First-principles data

MACE-MPA-0 (machine-learned potential) gives Ca2MgPAs [Cmc21] a formation enthalpy of -1.07 eV atom⁻¹.
r2SCAN+SOC predicts that RbK2LaBr6 [R3, #146] has a formation enthalpy of -2.22 eV atom⁻¹.
DFT-PBEsol gives Y2ScInO [P4/mmm, #123] a formation enthalpy of -1.54 eV atom⁻¹.
MACE-MPA-0 (machine-learned potential) predicts that Lu2AuO2 [I4/mmm] (remark: doubtful: it relaxed to a cell whose proportions differ from the given one's by over 8%) has a formation enthalpy of -2.77 eV atom⁻¹.
GAM gives FeMoAl [P-3m1] (remark: not the ground state) a formation enthalpy of 0.00 eV atom⁻¹.
TM predicts that SrPtZn2 [R3m, #160] (remark: doubtful: it includes the strain energy of another functional's geometry) has a formation enthalpy of -0.43 eV atom⁻¹.
AM05 predicts that TiIr4Al3 [I4/mmm, #139] (remark: doubtful: it includes the strain energy of another functional's geometry) has a formation enthalpy of -0.93 eV atom⁻¹.
DFT (LDA) predicts that Ni6In2C [Fm-3m, #225] has a formation enthalpy of -0.19 eV atom⁻¹.